Computed values

Calculations on a near-interface P–H complex (P on the Si site) in Si4O5N2/Si(001) (in the silicon, 7.7 Å away from interface 1) with hybrid DFT (HSE06) (remark: one site in one model; its depth differs with its charge; not checked against measurements) yield a binding energy (positive if bound) relative to interstitial H 5.5 Å into the Si (Fermi level at the VBM of Si) of -0.42 eV.